rhombohedral TiBaO$_{3}$, Ba-site Ru | DFT-r2SCAN | shortest Ru–O bond length, q = 0 1.97 angstrom | Δr(Ru) from the lattice site, q = 0 1.06 angstrom | shortest Ru–O bond length, q = -1 2.02 angstrom | Δr(Ru) from the lattice site, q = -1 1.62 angstrom | shortest Ru–O bond length, q = -2 2.08 angstrom | Δr(Ru) from the lattice site, q = -2 1.73 angstrom